Computed values

Compound  Symmetry  Case  Method  Result
YScAgIn  F-43m  neutral silver-on-indium antisite (Ag_In), 32-atom simulation cell  HSEsol  mean density of states in a window of roughly ±0.4 eV centred on EF 0.525 states/eV per atom
CdHgZn2S3Se  Cm  -  DFT (PBEsol)  electron band mass 0.09 m0